{"compound": "YHfN₂", "space_group": "R3̄m", "method": "HSE06", "density of states within about 0.2 eV of the Fermi energy [states/eV per atom]": 0.184, "mean Fermi speed [10⁵ m/s]": 10.34}
{"compound": "RbCrF₆", "space_group": "R3̄", "method": "LDA", "theoretical band gap [eV]": 0.00}
{"compound": "Nb₂Pd", "space_group": "Fmmm", "method": "PET-MAD-S 1.6 (machine-learned potential)", "cell volume per atom [Å^3/atom]": 16.9}
{"compound": "Ga2Al5As7", "space_group": "R3m", "method": "r2SCAN", "lowest zone-centre optic mode frequency (negative when imaginary) [1/cm]": 39.48, "direction-averaged lattice contribution to the thermal conductivity at 300 K [W m⁻¹ K⁻¹]": 42.63, "lattice contribution to the thermal conductivity normal to the c axis at 300 K [W m⁻¹ K⁻¹]": 49.44, "κ_L,c(300 K) [W m⁻¹ K⁻¹]": 28.99, "direction-averaged lattice contribution to the thermal conductivity at 300 K with every element isotopically pure [W m⁻¹ K⁻¹]": 43.04}
{"compound": "Ag₄Sn₂Se₃STe₂", "space_group": "P1", "method": "PBEsol", "shear sound speed (polycrystalline) [km s⁻¹]": 1.473, "elastic-constant Debye temperature T_D [K]": 163.0}
{"compound": "K₂LiTlCl₆", "space_group": "Fm3̄m", "method": "r2SCAN", "remark": "without LO-TO splitting", "highest-frequency Γ mode without LO–TO splitting [1/cm]": 290}
{"compound": "Ti₂WB₂", "space_group": "P4/mbm", "method": "PET-MAD-S 1.6 (machine-learned potential)", "lowest zone-centre optic mode frequency (negative when imaginary) [1/cm]": 141.2}
{"compound": "Sr2CuGa3", "space_group": "Pmm2", "method": "r2SCAN", "enthalpy of formation [eV atom⁻¹]": -0.44}
{"compound": "TlCdInI₃Br₃", "space_group": "P1", "method": "LDA", "remark": "doubtful: it relaxed to a cell whose proportions differ from the given one's by over 8%", "orientationally averaged effective hole mass (harmonic average) [m0]": 1.182, "ω_max(Γ) of the simulation cell [1/cm]": 180.8, "mixing energy relative to TlCdInBr₆ and TlCdInI₆ in the P312 structure [meV/atom]": -9.803}
{"compound": "SrCa3S4", "space_group": "P4/mmm", "method": "PBEsol", "theoretical band gap [eV]": 2.18}
{"compound": "Ti₄SiSn", "space_group": "C2/m", "method": "HSE06", "theoretical band gap [eV]": 0.00}
{"compound": "Cu₂SnGeP₄", "space_group": "I4̄", "method": "PBEsol", "remark": "without LO-TO splitting", "highest-frequency Γ mode without LO–TO splitting [1/cm]": 348}
{"compound": "Cd₂BiSbO₆", "space_group": "R3̄", "method": "r2SCAN+D3(BJ)", "orientationally averaged effective hole mass (harmonic average) [m0]": 1.004}
{"compound": "In₃Ga₃Al₂P₈", "space_group": "R3m", "method": "r2SCAN", "remark": "without LO-TO splitting", "highest-frequency Γ mode without LO–TO splitting [1/cm]": 463}
{"compound": "MgHg₄S₄Se", "space_group": "R3m", "method": "CHGNet 0.3.0 (machine-learned potential)", "remark": "without LO-TO splitting", "highest-frequency Γ mode without LO–TO splitting [1/cm]": 303}
{"compound": "AuAgCu2", "space_group": "P4/mmm", "method": "HISS", "density of states within about 0.2 eV of the Fermi energy [states/eV per atom]": 0.211, "mean Fermi speed [10⁵ m/s]": 10.65}
{"compound": "Si4GeSn3", "space_group": "Cm", "system": "-3% uniaxial strain along [100], other dimensions held", "method": "r2SCAN", "remark": "without LO-TO splitting", "highest-frequency Γ mode without LO–TO splitting [1/cm]": 439}
{"compound": "Ca₄Ir₂Pt₂C₃N", "space_group": "Fmmm", "method": "r2SCAN", "crystallographic density D_x [g cm⁻³]": 7.844, "nearest-neighbor distance averaged over all atoms [angstrom]": 2.118, "a [angstrom]": 7.553, "length of lattice vector b [angstrom]": 7.588, "unit-cell edge length c [angstrom]": 14.55, "average distance from the Ca site to its 4 nearest neighbors [angstrom]": 2.625}
{"compound": "BaSrAl₄S₄Se₄", "space_group": "C222", "method": "DD-RSH-CAM", "theoretical band gap [eV]": 5.12}
{"compound": "Ca₂TiPtO₆", "space_group": "I4/m", "method": "MACE-MPA-0 (machine-learned potential)", "cell volume per atom [Å^3/atom]": 11.8}
{"compound": "CsKHgO₂", "space_group": "I4mm", "method": "PBEsol", "elastic-constant Debye temperature T_D [K]": 152.4}
{"compound": "Fr2MgZnI6", "space_group": "P-3m1", "method": "r2SCAN", "theoretical band gap [eV]": 2.58}
{"compound": "Zn₃PI₃", "space_group": "Pm", "system": "uniaxial [100] strain of -3.6%, laterally clamped", "method": "LDA", "E_strain [meV/atom]": 8.991, "uniaxial stress (tension positive) [GPa]": -2.962}
{"compound": "BiP₅", "space_group": "Cm", "method": "r2SCAN+D3(BJ)", "crystallographic density D_x [g cm⁻³]": 4.670, "nearest-neighbor distance averaged over all atoms [angstrom]": 2.289, "a [angstrom]": 10.78, "length of lattice vector b [angstrom]": 3.502, "unit-cell edge length c [angstrom]": 8.053, "lattice parameter β (conventional cell) [deg]": 121.6}